DFT results

amorphous In-Ga-Zn oxide (In:Ga:Zn = 3:1:2), O atom (bonded to 3 In and 1 Zn; 2.66 Å from the defect) at an O vacancy (charge +2; the missing O was bonded to 2 In and 2 Zn; nearest metals Zn at 2.1 Å, In at 2.4 Å, In at 2.5 Å, Zn at 2.5 Å and In at 3.2 Å) by LAK on r²SCAN geometries (remark: such values missed their lab check; a learned potential made the glass) => C_Q(¹⁷O) -3.13 MHz
amorphous InGaZnO$_{4}$ cooled from the melt at 3 K/ps, O atom (bonded to 3 In and 1 Ga; 2.61 Å from the defect) at interstitial H (charge -1; as a hydroxyl; nearest metals In at 2.5 Å, Zn at 2.6 Å, In at 2.6 Å, Ga at 2.8 Å and Zn at 2.8 Å) by LAK on r²SCAN geometries (remark: such values missed their lab check; a learned potential made the glass; it may ionize in a larger cell; metals trap two of the electrons, and in HSE06 such forms are almost never as stable as charge +1) => C_Q(¹⁷O) -1.68 MHz
amorphous multicomponent oxide with In, Ga and Zn cations in a mole ratio of 2:2:1, O atom (bonded to 3 In; 2.97 Å from the defect) at interstitial H (charge -1; as a hydroxyl; nearest metals Zn at 2.5 Å, In at 2.7 Å, In at 2.8 Å, Ga at 2.9 Å and Zn at 2.9 Å) by r2SCAN meta-GGA (remark: such values missed their lab check; a learned potential made the glass; it may ionize in a larger cell; metals trap two of the electrons, and in HSE06 such forms are almost never as stable as charge +1; includes a lasting rearrangement of the glass) => C_Q(¹⁷O) 5.99 MHz, quadrupolar asymmetry 0.43
amorphous In-Ga-Zn oxide (In:Ga:Zn = 1:2:1), O atom (bonded to 1 In, 1 Ga and 1 Zn; 3.12 Å from the defect) at interstitial H (charge -1; as H on metal; nearest metals Zn at 1.7 Å, In at 2.0 Å, In at 2.6 Å, Zn at 3.0 Å and Ga at 3.1 Å) by r2SCAN meta-GGA (remark: such values missed their lab check; a learned potential made the glass; usually not the lowest form at this charge) => C_Q(¹⁷O) 3.79 MHz, quadrupolar asymmetry 0.57
a-InGaO (In:Ga = 1:1), O atom (bonded to 1 In and 2 Ga at 1.86 to 2.18 Å), defect-free, quenched sample 4 by r2SCAN meta-GGA (remark: such values missed their lab check; a learned potential made the glass) => C_Q(¹⁷O) 6.64 MHz, quadrupolar asymmetry 0.06
amorphous In-Ga-Zn oxide (In:Ga:Zn = 3:1:1), O atom (bonded to 4 In; 2.89 Å from the defect) at an O vacancy holding two H (charge +2; as one H on metal and a hydroxyl; the missing O was bonded to 3 In and 1 Ga; nearest metals Ga at 1.7 Å, In at 2.3 Å, In at 2.6 Å, In at 2.9 Å and In at 3.3 Å) by r2SCAN meta-GGA (remark: such values missed their lab check; a learned potential made the glass) => C_Q(¹⁷O) 1.99 MHz, quadrupolar asymmetry 0.82
amorphous multicomponent oxide with In, Ga and Zn cations in a mole ratio of 2:1:1, O atom (bonded to 3 In; 3.28 Å from the defect) at an O vacancy (charge 0; the missing O was bonded to 3 In; nearest metals In at 1.7 Å, In at 1.9 Å, In at 2.3 Å, In at 3.1 Å and Ga at 3.3 Å) by HSE06 on r²SCAN geometries (remark: such values missed their lab check; a learned potential made the glass) => C_Q(¹⁷O) 3.87 MHz
amorphous In-Ga-Zn oxide (In:Ga:Zn = 1:3:2), O atom (bonded to 1 In, 1 Ga and 1 Zn; 3.92 Å from the defect) at interstitial H (charge -1; as H on metal; nearest metals Zn at 1.8 Å, In at 1.8 Å, Ga at 2.6 Å, Zn at 2.9 Å and Zn at 3.0 Å) by LAK on r²SCAN geometries (remark: such values missed their lab check; a learned potential made the glass; usually not the lowest form at this charge; the sign means little, as η is near 1) => C_Q(¹⁷O) -3.99 MHz